With r²SCAN, we obtain for rhenium substituting for silicon (ReSi) in 4H-carborundum (h configuration on the Si sublattice, M(q = 0) = 1 μ_B, M(q = -1) = 0 μ_B) (remark: such barriers missed their lab check, and real ones can be far lower) a classical electron trapping barrier from configuration-coordinate potential energy curves, defect charge 0 before capture of 0.04 eV and a non-radiative electron-capture barrier by Marcus theory, starting from charge state 0 of 0.04 eV.